DFT results

Within rev-vdW-DF2, the band of the antisymmetric C-H stretch of CH3 bonded to N (one mode per cell) at the reacting site after the step Ge-H* + Hf(NEtMe)4 → Ge-NEtMe* + HfH(NEtMe)3 on H-saturated Ge(100)-2×1 (two H per dimer, one on each Ge) (1.3 nm² supercell) (remark: the product may have lower forms) is found to have a harmonic wavenumber of 2996 cm-1. Within PBEsol ΔSCF on r²SCAN+rVV10 geometries, a Ni atom (in C3NiO3; bonded to 3 C, and to 3 Pt of the surface) of the adsorbed product of the step Ni(CO)4 → Ni(CO)3* + CO* on clean Pt(111) (surface coverage 0.94 nm⁻²) (remark: its lab check passed, but had no case like this; the program warned about the relaxation's electronic state; its calibration, in a metal, may not carry over; the product may have lower forms; less sure for a transition metal in a compound) is found to have a core-level Ni 2p3/2 binding energy (from the Fermi level, calibrated to one measured line) of 853.27 eV.